First-principles data

HSE06 on r²SCAN geometries predicts that a Zn atom (bonded to 4 O; 2.25 Å from the defect) at an O vacancy (charge +2; the missing O was bonded to 2 In and 2 Zn; nearest metals Zn at 2.0 Å, In at 2.2 Å, Zn at 2.3 Å, In at 2.4 Å and In at 3.6 Å) in amorphous In-Zn oxide (In:Zn = 2:1) (remark: such values missed their lab check; a learned potential made the glass; includes a lasting rearrangement of the glass) has a quadrupole coupling C_Q of ⁶⁷Zn of -20.3 MHz.
DFT-r2SCAN predicts that a Zn atom (bonded to 4 O at 1.94 to 2.08 Å) in amorphous In-Zn-O with In:Zn = 1:5 (quenched structure 5, no defects) (remark: such values missed their lab check; a learned potential made the glass; the sign means little, as η is near 1) has a quadrupole coupling C_Q of ⁶⁷Zn of 15.6 MHz and a field-gradient asymmetry η of 0.97.
HSE06 on r²SCAN geometries gives a Zn atom (bonded to 4 O at 1.95 to 2.09 Å) (the higher in coupling of 2 such) in amorphous Ga-Zn-O with Ga:Zn = 1:5 (quenched structure 6, no defects) (remark: such values missed their lab check; a learned potential made the glass) a quadrupole coupling C_Q of ⁶⁷Zn of 40.6 MHz.
DFT-r2SCAN predicts that a Zn atom (bonded to 4 O; 3.04 Å from the defect) at an O vacancy holding two H (charge 0; as two H on metals; the missing O was bonded to 2 In and 2 Zn; nearest metals Zn at 1.9 Å, In at 2.4 Å, Zn at 2.6 Å, In at 2.8 Å and Zn at 3.0 Å) in amorphous In-Zn-O with In:Zn = 1:2 (remark: such values missed their lab check; a learned potential made the glass) has a quadrupole coupling C_Q of ⁶⁷Zn of -18.8 MHz and a field-gradient asymmetry η of 0.23.